With harmonic transition-state theory on r2SCAN+rVV10//rev-vdW-DF2, we obtain for bond scission in HCOOH* to give HCO* and OH* on Ir(111) with a pre-existing CH2CHCH2 adlayer of density 2.9 nm⁻² (A = 1.03 nm²) (remark: the same calculation in rev-vdW-DF2 missed its lab check on clean surfaces' barriers) a log10 of the forward rate constant in s⁻¹ (200 °C) of 9.3, a log10 of the forward rate constant in s⁻¹ (300 °C) of 9.7, a log10 of the forward rate constant in s⁻¹ (400 °C) of 10.0 and a log10 of the backward rate constant in s⁻¹ (300 °C, per site at unit coverages) of 8.7.
Calculations on the reaction Co(iPr-amd)2* → Co(iPr-amd)* + iPr-amd* on Si-terminated CoSi2(111) precovered with 5.4 Cl per nm² (1.49 nm² cell, iPr-amd: N,N'-diisopropylacetamidinate) with harmonic transition-state theory on RPBE//rev-vdW-DF2 (remark: includes a transfer of charge that depends on the cell, and is probably overstated; a lower path may have been missed; may be too fast, as any rise to the separated fragments isn't counted; may be bound too weakly, as this method favours another spin) yield a log10 of the forward rate constant in s⁻¹ (200 °C) of -26.0, a log10 of the forward rate constant in s⁻¹ (300 °C) of -19.6 and a log10 of the forward rate constant in s⁻¹ (400 °C) of -15.0.
With harmonic transition-state theory on RPBE//rev-vdW-DF2, we obtain for the reaction SiH3N(CH3)2* → SiH2N(CH3)2* + H* on Co/Si-terminated CoSi(100) precovered with 3.4 CH2CHCH2 per nm² (1.17 nm² cell) (remark: an adsorbed state may be short-lived; it may split as it lands; the barrier may be too high, as the path starts above the reactants' lowest state; the layer rearranges into a higher form than its reference, and a lower one may exist; may be too fast, as any rise to the separated fragments isn't counted; the reactant is unbound in this method, so this means little) a log10 of the forward rate constant in s⁻¹ (200 °C) of 6.9, a log10 of the forward rate constant in s⁻¹ (300 °C) of 7.9 and a log10 of the forward rate constant in s⁻¹ (400 °C) of 8.6.
Calculations on the reaction MoH2Cp2* → MoHCp2* + H* on Mo(321) precovered with 10.8 NH per nm² (1.67 nm² cell) with harmonic transition-state theory on r2SCAN+rVV10//rev-vdW-DF2 (remark: the same calculation in rev-vdW-DF2 missed its lab check on clean surfaces' barriers; a pose with a barely broken bond is lower; an adsorbed state may be short-lived; no saddle, as the path falls straight to the products; may be too fast, as any rise to the separated fragments isn't counted) yield a log10 of the forward rate constant in s⁻¹ (200 °C) of 13.0, a log10 of the forward rate constant in s⁻¹ (300 °C) of 13.1 and a log10 of the forward rate constant in s⁻¹ (400 °C) of 13.1.
Calculations on Al(CH3)2Cp(ads) → Al(CH3)Cp(ads) + CH3(ads) on RhAl(110) with mixed Al/Rh termination with harmonic transition-state theory on optB88-vdW//rev-vdW-DF2 (remark: the same calculation in rev-vdW-DF2 missed its lab check on barriers; an adsorbate's ring lies on the surface, and has nearly left its metal) yield a log10 of the forward rate constant in s⁻¹ (200 °C) of 11.2, a log10 of the forward rate constant in s⁻¹ (300 °C) of 11.5, a log10 of the forward rate constant in s⁻¹ (400 °C) of 11.7 and a log10 of the backward rate constant in s⁻¹ (300 °C, per site at unit coverages) of 9.6.
With harmonic transition-state theory on optB88-vdW//rev-vdW-DF2, we obtain for the reaction Cu(hfac)(vtms)* → Cu(hfac)* + vtms* on Al-terminated θ-CuAl2(001) precovered with 21.9 Cu per nm² (1.83 nm² cell, hfac: hexafluoroacetylacetonate, vtms: vinyltrimethylsilane, SiC5H12) (remark: the same calculation in rev-vdW-DF2 missed its lab check on clean surfaces' barriers; the surface itself rearranges; the layer rearranges into a lower form than its reference; it may split as it lands; counts from the reactant's rearranged layer; the layer is metastable; may be too fast, as any rise to the separated fragments isn't counted) a log10 of the forward rate constant in s⁻¹ (200 °C) of 10.5, a log10 of the forward rate constant in s⁻¹ (300 °C) of 10.8 and a log10 of the forward rate constant in s⁻¹ (400 °C) of 11.1.
With harmonic transition-state theory on r2SCAN+rVV10//rev-vdW-DF2, we obtain for SiCl4* → SiCl3* + Cl* on tetragonal MoSi2(112), Si-terminated, 8.1 CO nm⁻² precoverage (A = 1.24 nm²) (remark: the same calculation in rev-vdW-DF2 missed its lab check on clean surfaces' barriers; the surface itself rearranges; the layer rearranges into a lower form than its reference; an adsorbed state may be short-lived; the layer has a lower arrangement that the search missed; counts from the reactant's rearranged layer; the top may be too high, as its layer is in a higher form than the reactant's; may include a further rebuilding of the surface; may be too fast, as any rise to the separated fragments isn't counted) a log10 of the forward rate constant in s⁻¹ (200 °C) of -2.5, a log10 of the forward rate constant in s⁻¹ (300 °C) of 0.0 and a log10 of the forward rate constant in s⁻¹ (400 °C) of 1.8.
With harmonic transition-state theory on RPBE//rev-vdW-DF2, we obtain for the reaction CH3* → CH2* + H* on Al-terminated Al3Ta(110) precovered with 8.6 CH3 per nm² (A = 1.4 nm²) (remark: the layer has a lower arrangement that the search missed; the layer rearranges into a higher form than its reference, and a lower one may exist; a lower path, on which other bonds change too, may exist; the barrier may be too low, as DFT didn't follow the whole path) a log10 of the forward rate constant in s⁻¹ (200 °C) of 4.6, a log10 of the forward rate constant in s⁻¹ (300 °C) of 6.0 and a log10 of the forward rate constant in s⁻¹ (400 °C) of 7.0.
With harmonic transition-state theory on RPBE//rev-vdW-DF2, we obtain for the reaction Cu(hfac)* → Cu(CF3C(O)CC(CF3)O)* + H* on Al/Cu-terminated η2-CuAl(001) (axes b < c < a) (hfac: hexafluoroacetylacetonate) (remark: the barrier may be too low, as DFT didn't follow the whole path; a much lower path may exist) a log10 of the forward rate constant in s⁻¹ (200 °C) of -0.1, a log10 of the forward rate constant in s⁻¹ (300 °C) of 2.3, a log10 of the forward rate constant in s⁻¹ (400 °C) of 4.1 and a log10 of the backward rate constant in s⁻¹ (300 °C, per site at unit coverages) of 7.8.
Calculations on adsorbed CH3OH → adsorbed CH3O + adsorbed H on Ru(10-15) bearing 2.4 Me-amd ligands per nm² (1.69 nm² cell, Me-amd: N,N'-dimethylacetamidinate) with harmonic transition-state theory on optB88-vdW//rev-vdW-DF2 (remark: the same calculation in rev-vdW-DF2 missed its lab check on clean surfaces' barriers) yield a log10 of the forward rate constant in s⁻¹ (200 °C) of 7.9, a log10 of the forward rate constant in s⁻¹ (300 °C) of 8.8, a log10 of the forward rate constant in s⁻¹ (400 °C) of 9.4 and a log10 of the backward rate constant in s⁻¹ (300 °C, per site at unit coverages) of 4.8.
Calculations on the reaction AlH(CH3)2* → AlH(CH3)* + CH3* on Al-terminated Al3Ti(110) precovered with 10.0 Cl per nm² (1.4 nm² cell) with harmonic transition-state theory on RPBE//rev-vdW-DF2 (remark: the surface itself rearranges; an adsorbed state may be short-lived; the layer has a lower arrangement that the search missed; may include a further rebuilding of the surface; only an estimate, as no saddle converged) yield a log10 of the forward rate constant in s⁻¹ (200 °C) of -3.9, a log10 of the forward rate constant in s⁻¹ (300 °C) of -1.3 and a log10 of the forward rate constant in s⁻¹ (400 °C) of 0.5.
Calculations on the reaction NiCp(NO)* → Ni(Cp)* + NO* on Al-terminated NiAl(100) with harmonic transition-state theory on rev-vdW-DF2 (remark: this method missed its lab check on barriers; an adsorbate's ring lies on the surface, and has nearly left its metal; it probably has a faster way to split; no saddle, as the path falls straight to the products) yield a log10 of the forward rate constant in s⁻¹ (200 °C) of 13.0, a log10 of the forward rate constant in s⁻¹ (300 °C) of 12.9 and a log10 of the forward rate constant in s⁻¹ (400 °C) of 12.9.
Calculations on Si3H8(ads) → SiH3SiH2(ads) + SiH3(ads) on Si-terminated TiSi2(111) (C54 phase) precovered with 4.4×10¹⁴ CH3CH(CH3)O per cm² (A = 1.36 nm²) with harmonic transition-state theory on rev-vdW-DF2 (remark: this method missed its lab check on clean surfaces' barriers; the surface itself rearranges; the layer rearranges into a lower form than its reference; an adsorbed state may be short-lived; it may split as it lands; the layer has a lower arrangement that the search missed; the saddle has no imaginary mode on a rigid slab; counts from the reactant's rearranged layer; the top may be too high, as its layer is in a higher form than the reactant's; the search may have missed a lower arrangement of the layer) yield a log10 of the forward rate constant in s⁻¹ (200 °C) of -17.1, a log10 of the forward rate constant in s⁻¹ (300 °C) of -12.6 and a log10 of the forward rate constant in s⁻¹ (400 °C) of -9.5.
With harmonic transition-state theory on rev-vdW-DF2, we obtain for the reaction HCl* → Cl* + H* on Si-terminated NiSi2(111) precovered with 9.5 Cl per nm² (1.15 nm² cell) (remark: this method missed its lab check on clean surfaces' barriers; the surface itself rearranges; the layer rearranges into a higher form than its reference, and a lower one may exist) a log10 of the forward rate constant in s⁻¹ (200 °C) of -0.9, a log10 of the forward rate constant in s⁻¹ (300 °C) of 1.2, a log10 of the forward rate constant in s⁻¹ (400 °C) of 2.7, a log10 of the backward rate constant in s⁻¹ (300 °C, per site at unit coverages) of 2.6 and a log10 of the reaction probability per collision from the gas (300 °C, if the layer doesn't block it) of -11.3.
With harmonic transition-state theory on r2SCAN+rVV10//rev-vdW-DF2, we obtain for the reaction SiH3Cl* → SiH2Cl* + H* on Ni/Si-terminated NiSi(111) precovered with 8.6 CO per nm² (1.16 nm² cell) (remark: the same calculation in rev-vdW-DF2 missed its lab check on clean surfaces' barriers; the surface itself rearranges) a log10 of the forward rate constant in s⁻¹ (200 °C) of 1.4, a log10 of the forward rate constant in s⁻¹ (300 °C) of 3.1, a log10 of the forward rate constant in s⁻¹ (400 °C) of 4.3 and a log10 of the reaction probability per collision from the gas (300 °C, if the layer doesn't block it) of -8.9.
With harmonic transition-state theory on RPBE//rev-vdW-DF2, we obtain for CH3OH* → CH3O* + H* on Rh(111) precovered with 11.9 F/nm² (A = 1.01 nm²) a log10 of the forward rate constant in s⁻¹ (200 °C) of -7.5, a log10 of the forward rate constant in s⁻¹ (300 °C) of -3.8, a log10 of the forward rate constant in s⁻¹ (400 °C) of -1.2, a log10 of the backward rate constant in s⁻¹ (300 °C, per site at unit coverages) of 9.9 and a log10 of the reaction probability per collision from the gas (300 °C, if the layer doesn't block it) of -17.6.
Calculations on the reaction Co(iPr-amd)2* + O* → Co(iPr-amd)* + CH3CH(CH3)NC(CH3)(O)NCH(CH3)CH3* on Co(0001) (iPr-amd: N,N'-diisopropylacetamidinate) with harmonic transition-state theory on optB88-vdW//rev-vdW-DF2 (remark: the same calculation in rev-vdW-DF2 missed its lab check on barriers; close to its periodic image, so may depend on the cell's size; the barrier may be too low, as DFT didn't follow the whole path; the barrier may be far too high, as the path may not begin at the reactant's lowest pose; only an estimate, as no saddle converged) yield a log10 of the forward rate constant in s⁻¹ (200 °C, per site at unit coverages) of -17.8, a log10 of the forward rate constant in s⁻¹ (300 °C, per site at unit coverages) of -13.1, a log10 of the forward rate constant in s⁻¹ (400 °C, per site at unit coverages) of -9.9 and a log10 of the backward rate constant in s⁻¹ (300 °C, per site at unit coverages) of -3.0.
Calculations on the reaction Hf(CH3)Cp2* → HfCp2* + CH3* on Hf/N-terminated HfN(100) with harmonic transition-state theory on rev-vdW-DF2 (remark: this method missed its lab check on barriers; the saddle has no imaginary mode on a rigid slab) yield a log10 of the forward rate constant in s⁻¹ (200 °C) of 8.0, a log10 of the forward rate constant in s⁻¹ (300 °C) of 8.9, a log10 of the forward rate constant in s⁻¹ (400 °C) of 9.5 and a log10 of the backward rate constant in s⁻¹ (300 °C, per site at unit coverages) of 5.7.
With harmonic transition-state theory on rev-vdW-DF2, we obtain for I loss from SiF3I* to give SiF3* and I* on the Si-terminated (210) facet of HfSi (axis convention b < c < a) (remark: this method missed its lab check on barriers) a log10 of the forward rate constant in s⁻¹ (200 °C) of 10.6, a log10 of the forward rate constant in s⁻¹ (300 °C) of 10.9, a log10 of the forward rate constant in s⁻¹ (400 °C) of 11.1, a log10 of the backward rate constant in s⁻¹ (300 °C, per site at unit coverages) of -1.5 and a log10 of the reaction probability per collision from the gas (300 °C) of -0.1.
With harmonic transition-state theory on rev-vdW-DF2, we obtain for the reaction Ni(CH2CHCH2)(Cp)* → Ni(cyclo[CCHCHCHCH])(CH2CHCH2)* + H* on Ni-terminated δ-Ni2Si(100) (axes b < a < c) precovered with 2.9 N(CH3)2 per nm² (A = 1.05 nm²) (remark: this method missed its lab check on clean surfaces' barriers; the layer rearranges into a higher form than its reference, and a lower one may exist; an adsorbate's ring lies on the surface, and has nearly left its metal; may be too fast, as any rise to the separated fragments isn't counted) a log10 of the forward rate constant in s⁻¹ (200 °C) of 6.0, a log10 of the forward rate constant in s⁻¹ (300 °C) of 7.5 and a log10 of the forward rate constant in s⁻¹ (400 °C) of 8.5.
Calculations on the reaction Ti(CH3)2Cp2* + H* → Ti(CH3)Cp2* + CH4* on Si-terminated TiSi(210) (axes b < c < a) with harmonic transition-state theory on RPBE//rev-vdW-DF2 yield a log10 of the forward rate constant in s⁻¹ (200 °C, per site at unit coverages) of 5.3, a log10 of the forward rate constant in s⁻¹ (300 °C, per site at unit coverages) of 6.8, a log10 of the forward rate constant in s⁻¹ (400 °C, per site at unit coverages) of 7.8 and a log10 of the backward rate constant in s⁻¹ (300 °C, per site at unit coverages) of 1.3.
Calculations on Ru(cyclo[CH2CHCHCHCHCH])(C6H6)* → Ru(C6H6)* + cyclo[CH2CHCHCHCHCH]* on the Al/Ru-terminated RuAl(110) surface with harmonic transition-state theory on r2SCAN+rVV10//rev-vdW-DF2 (remark: the same calculation in rev-vdW-DF2 missed its lab check on barriers; an adsorbate's ring lies on the surface, and has nearly left its metal; the slab's lower magnetic state isn't used) yield a log10 of the forward rate constant in s⁻¹ (200 °C) of 6.4, a log10 of the forward rate constant in s⁻¹ (300 °C) of 7.6 and a log10 of the forward rate constant in s⁻¹ (400 °C) of 8.4.
Calculations on the surface step Al(C2H5)3(ads) → Al(C2H5)2(ads) + C2H5(ads) on Al/Ir-terminated IrAl(110) with a preadsorbed Cl coverage of 6.8 nm⁻² (A = 1.02 nm²) with harmonic transition-state theory on RPBE//rev-vdW-DF2 (remark: an adsorbed state may be short-lived; it may split as it lands; the saddle is mainly another motion than the bond's breaking; may be too fast, as any rise to the separated fragments isn't counted; the reactant is unbound in this method, so this means little) yield a log10 of the forward rate constant in s⁻¹ (200 °C) of 9.6, a log10 of the forward rate constant in s⁻¹ (300 °C) of 10.1 and a log10 of the forward rate constant in s⁻¹ (400 °C) of 10.4.
Calculations on decomposition of Al(C2H5)3Br* to Al(C2H5)2Br* + C2H5* on D0₂₃-structured (I4/mmm) ZrAl3(110) with Al termination with harmonic transition-state theory on r2SCAN+rVV10//rev-vdW-DF2 (remark: the same calculation in rev-vdW-DF2 missed its lab check on barriers) yield a log10 of the forward rate constant in s⁻¹ (200 °C) of 8.3, a log10 of the forward rate constant in s⁻¹ (300 °C) of 9.1, a log10 of the forward rate constant in s⁻¹ (400 °C) of 9.6 and a log10 of the backward rate constant in s⁻¹ (300 °C, per site at unit coverages) of 2.6.
With harmonic transition-state theory on rev-vdW-DF2, we obtain for the SiH2-elimination step cyclo[C(CH3)(SiH2)CHCHCHCH]* → (MeCp)* + SiH2* on an Si-terminated ZrSi2(021) slab (cell axes ordered c < a < b) (remark: this method missed its lab check on barriers) a log10 of the forward rate constant in s⁻¹ (200 °C) of 6.1, a log10 of the forward rate constant in s⁻¹ (300 °C) of 7.4, a log10 of the forward rate constant in s⁻¹ (400 °C) of 8.4 and a log10 of the backward rate constant in s⁻¹ (300 °C, per site at unit coverages) of 2.7.
Calculations on the surface step Al(C2H5)2* + NiCl2* → Al(C2H5)2Cl* + NiCl* on the aluminum-terminated (10-11) face of Ni2Al3 with harmonic transition-state theory on rev-vdW-DF2 (remark: this method missed its lab check on barriers; the saddle is only one stage's, and another may be higher; DFT didn't follow the whole path) yield a log10 of the forward rate constant in s⁻¹ (200 °C, per site at unit coverages) of 7.2, a log10 of the forward rate constant in s⁻¹ (300 °C, per site at unit coverages) of 8.2, a log10 of the forward rate constant in s⁻¹ (400 °C, per site at unit coverages) of 9.0 and a log10 of the backward rate constant in s⁻¹ (300 °C, per site at unit coverages) of 7.2.
Calculations on SiCl4(ads) → SiCl3(ads) + Cl(ads) on Si-terminated IrSi(011), axes b < a < c, at an F precoverage of 5.1 nm⁻² (A = 1.57 nm²) with harmonic transition-state theory on rev-vdW-DF2 (remark: this method missed its lab check on clean surfaces' barriers; the barrier may be too high, as the path starts above the reactants' lowest state; the surface itself rearranges; the layer rearranges into a higher form than its reference, and a lower one may exist; may be too fast, as any rise to the separated fragments isn't counted) yield a log10 of the forward rate constant in s⁻¹ (200 °C) of -9.0, a log10 of the forward rate constant in s⁻¹ (300 °C) of -5.4, a log10 of the forward rate constant in s⁻¹ (400 °C) of -2.8 and a log10 of the reaction probability per collision from the gas (300 °C, if the layer doesn't block it) of -17.7.
With harmonic transition-state theory on rev-vdW-DF2, we obtain for the dissociation of adsorbed SiHCl3 into adsorbed SiCl3 and H on the I-covered, Si-terminated NbSi2(10-12) surface (5.2 I nm⁻²) (A = 1.53 nm²) (remark: this method missed its lab check on clean surfaces' barriers; the surface itself rearranges; may be too fast, as any rise to the separated fragments isn't counted) a log10 of the forward rate constant in s⁻¹ (200 °C) of 3.3, a log10 of the forward rate constant in s⁻¹ (300 °C) of 4.8 and a log10 of the forward rate constant in s⁻¹ (400 °C) of 5.8.